Computed values

Task: estimate the HSE06 on r2SCAN+rVV10 geometries result for an isolated slab with 2 metal-atom layers built from bulk ferroelectric Pca21 Hf0.5Zr0.5O2 in the (111) orientation (polar axis c, Hf and Zr in alternate planes, with 4 H2O taken up on each face per 45 Å² cell) (remark: not checked against measurements; some molecules are loosely bound and turn easily; sensitive to the arrangement of H; the k-mesh can miss a band edge).
Answer: electron affinity (from the bulk band edge, polarization's positive face) 0.75 eV and electron affinity (from the bulk band edge, polarization's negative face) 1.12 eV